1. cubic lithium oxide [Fm-3m, no. 225], Mo incorporated on the Li sublattice, 1 in 32: HSE (remark: doubtful: two programs disagree under PBEsol) largest on-site spin moment 3.464 μ_B
2. hexagonal SrHOBr [P63mc, no. 186], N incorporated on the O sublattice, 1 in 8: HSE (remark: doubtful: differences from other cells or methods may come from unequal k-meshes, smearings or other settings) largest on-site spin moment 0.587 μ_B
3. cubic V4GaS8 (001) [F-43m, no. 216], 4.8 Å film: r2SCAN+rVV10 largest on-site spin moment 1.287 μ_B
4. tetragonal NiAsO4 [I41md, no. 109]: GGA-PBEsol largest on-site spin moment 0.794 μ_B
5. chalcopyrite CuBS2, Re incorporated on the Cu sublattice, 10% Re: sX-LDA (remark: doubtful: differences from other cells or methods may come from unequal k-meshes, smearings or other settings) largest on-site spin moment 1.852 μ_B
6. tetragonal NpOBr [P4/nmm, no. 129]: rev-vdW-DF2 largest on-site spin moment 3.904 μ_B
7. trigonal BaFeO6I (11-20) [P312, no. 149], 5.2 Å film: GGA-PBEsol (remark: not the ground state) largest on-site spin moment 0.638 μ_B
8. cubic rubidium manganese trichloride [Pm-3m, no. 221]: TASK largest on-site spin moment 4.570 μ_B; vs experiment: RbMnCl3 (phase not stated): ordered moment = 3.9 μB (for Mn, 4.2 K, from (100)+(003)+(101) magnetic lines, neutron diffraction)
9. tetragonal MnBiO4 (110) [I41/amd, no. 141], 5.1 Å film: GGA-PBEsol largest on-site spin moment 1.467 μ_B
10. tetragonal NiAlNO (100) [P4/nmm, no. 129], 5.3 Å film: HSE largest on-site spin moment 1.436 μ_B
11. BaMnZnSe3 [Cmcm]: EV93 (remark: not the ground state) largest on-site spin moment 4.396 μ_B
12. pyroxene-type iron metagermanate (001), 7.5 Å film: r²SCAN largest on-site spin moment 3.541 μ_B
13. tetragonal CaFeSn3 (100) [I4mm, no. 107], 9.4 Å film: GGA-PBEsol (remark: doubtful: the cells may differ in a second way, such as a distortion that only some of them made, so their differences needn't come from the stated change) largest on-site spin moment 1.684 μ_B
14. palmierite-type strontium orthovanadate, Sn incorporated on the vanadium sublattice, 12.5% Sn: HSE (remark: doubtful: the cell's symmetry or starting geometry may have kept it from a lower structure) largest on-site spin moment 0.669 μ_B
15. Co2Ni3Al2 [C2/m], (100) surface, 7.5 Å film: HSE (remark: doubtful: the cells may be in different spin or electronic states, so their differences needn't come from the stated change) largest on-site spin moment 2.076 μ_B
16. orthorhombic CrAsTe (100) [Pca21, no. 29], 9.4 Å film: HSE largest on-site spin moment 3.331 μ_B
17. rhombohedral Y6MoO12 [R-3, no. 148], Hf incorporated on the Y sublattice, 1 in 12: r2SCAN+D3(BJ) (remark: doubtful: differences from other cells or methods may come from unequal k-meshes, smearings or other settings) largest on-site spin moment 0.598 μ_B
18. alpha-copper(II) orthovanadate (001) [P-1, no. 2], 6.1 Å film: HSE largest on-site spin moment 0.741 μ_B
19. rhombohedral Ba2OsBiO6 [R-3, no. 148]: GGA-PBEsol (remark: not the ground state) largest on-site spin moment 1.501 μ_B
20. rhombohedral Sn2HfSiO6 [R3, no. 146], neutral Sn self-interstitial, 40-atom cell: TASK largest on-site spin moment 0.462 μ_B
21. NaMnCl3 [R-3], (0001) surface, 12.3 Å film: HSE03 (remark: doubtful: the result may have an error that comes from the set-up or the analysis) largest on-site spin moment 4.609 μ_B
22. monoclinic ScVP2O8 [C2/m, no. 12]: HSE largest on-site spin moment 1.876 μ_B
23. VOBr2 [Immm], sheet, 1 layer: HISS largest on-site spin moment 0.901 μ_B
24. orthorhombic V2HfMoO8 (010) [Cmm2, no. 35], 10.0 Å film: HISS largest on-site spin moment 1.570 μ_B